1. strontium lutetium oxide in Cmcm, No. 63: DFT-r2SCAN density 8.45 g/cm³, energy above competing phases 33 meV/atom, cohesive energy 6.72 eV/atom
2. scandium chromium bromide ScCrBr$_{6}$ in P$\bar{3}$1c, No. 163: r²SCAN+U+rVV10 density 4.20 g/cm³, energy above competing phases 12 meV/atom
3. Ca2Mn3O8 in C2/m: DFT-r2SCAN density 4.16 g/cm³, energy above competing phases -43 meV/atom, cohesive energy 5.34 eV/atom
4. Cd2SnSiAs4 in I-4: r²SCAN+rVV10 density 5.41 g/cm³, energy above competing phases 2 meV/atom, cohesive energy 3.08 eV/atom